## HfSiO4 (P-6m2)
HSEsol results
calculated lowest direct band-gap energy E_dir: 6.383 eV

## Sr2ZrRuO6 (P4/mmm)
LDA results
remark: doubtful
near-Fermi-level density of states (DOS, window half-width ≈ 0.2 eV): 0.435 states/eV per atom
maximum spin magnetic moment on a single atom: 0.916 Bohr magnetons